Computed values

MoMnCo2 (P4/mmm) | DFT-r2SCAN | logarithmic volume derivative of the magnetic moment 0.44 | modulus of hydrostatic compression 200 GPa
ScTi4Fe5 intermetallic (P4/mmm) | DFT-r2SCAN | Drude plasma energy ħΩ_p 4.00 eV | rms band velocity at the Fermi level 6.14 ×10⁵ m/s | λ × ρ_0 19.0 ×10⁻¹⁶ Ω m² | minimum plasma energy ħω_p 3.35 eV | ω_p,max 4.29 eV | ρλ along the most favorable axis 16.6 ×10⁻¹⁶ Ω m²
HfZrCN (R3m) | DFT-r2SCAN | electronic DOS at the Fermi energy 0.23 per eV per atom
Rb2NaGaSb2 (Ibam) | r²SCAN+rVV10 shifted to the HSE06 gap | index of refraction along a at a wavelength of 589 nm 3.40 | refractive index n_b at 589 nm 3.19 | refractive index along the c axis at 589 nm 3.59
CaLa2ZrO6 (calcium lanthanum zirconium oxide) (R-3) | DFT-r2SCAN | cell volume per atom 14.9 Å^3/atom
Li3NiIn2O6 (lithium nickel indium oxide) (C2/m) | r²SCAN+U | electric field gradient V_zz at Ni 8.30 ×10²¹ V/m² | asymmetry parameter of the electric field gradient at Ni 0.03 | magnitude of e²qQ/h at the Ni site 32.5 MHz | highest zero-field quadrupole resonance frequency of the Ni nuclei 16.3 MHz | electric field gradient V_zz at In -5.58 ×10²¹ V/m² | asymmetry parameter of the electric field gradient at In 0.96
NaInGa2I4 (sodium indium gallium iodide) (P2/m) | r²SCAN+rVV10 | magnitude of e²qQ/h at the In site 9.05 MHz | highest zero-field quadrupole resonance frequency of the In nuclei 1.45 MHz
C2H6F3NOSi (P21/c) | r²SCAN+rVV10 | shortest H–C bond length 1.09 angstrom | shortest N–C bond length 1.46 angstrom | shortest N–O bond length 1.51 angstrom | shortest Si–F bond length 1.59 angstrom
KSr2InBr6 (R3) | r²SCAN+rVV10 | CBM effective mass 0.96 m0
Cs2CeGdS4 (cesium cerium gadolinium sulfide) (P-3m1) | DFT-HSE06 | computed minimum vertical gap between the valence and conduction bands 2.76 eV
CaAu3Ga2 intermetallic (P63/mmc) | DFT-r2SCAN | electron occupation of the 5d subshell per gold atom 9.6 | Au 5d-band center vs. E_F (occupied states) -5.08 eV | electron occupation of the 4s subshell per gallium atom 1.5 | Ga 4s-band center vs. E_F (occupied states) -6.48 eV | electron occupation of the 4p subshell per gallium atom 2.5 | Ga 4p-band center vs. E_F (occupied states) -3.57 eV
HoCrB4 (holmium chromium boride) (Pbam) | DFT-r2SCAN (remark: 4f moments left out) | logarithmic volume derivative of the magnetic moment 2.15 | modulus of hydrostatic compression 207 GPa
Ti2O3 (titanium oxide) (C2/m) | r²SCAN+U | avg. Bader vol. (Ti) 7.9 Å³ | avg. Bader vol. (O) 11.1 Å³
MnFeRuSi (manganese iron ruthenium silicide) (F-43m) | DFT-r2SCAN | absorptive part of the interband relative permittivity at 0.5 eV 52 | absorptive part of the interband relative permittivity at 0.75 eV 47 | absorptive part of the interband relative permittivity at 1 eV 30 | absorptive part of the interband relative permittivity at 1.25 eV 21 | absorptive part of the interband relative permittivity at 1.5 eV 20 | absorptive part of the interband relative permittivity at 2 eV 23
OsBr3Cl (Cc) | r²SCAN+rVV10 | electron m* (∥ c) 3.3 m0 | electron m* (∥ b) 23 m0
Sc4Au3Zn intermetallic (R-3m) | DFT-r2SCAN | free-carrier plasma energy without interband screening 4.37 eV | smallest principal value of unscreened ħω_p 3.90 eV | lowest bulk plasmon energy 12.32 eV | −ε_1/ε_2 at 633 nm 0.14 | solar absorptivity of the opaque material 44 % | daylight transmittance of a 10 nm film 47 %